DFT results

## Al<sub>3</sub>Rh<sub>2</sub> in #164
r²SCAN+rVV10 results
cell volume per atom: 15 Å^3/atom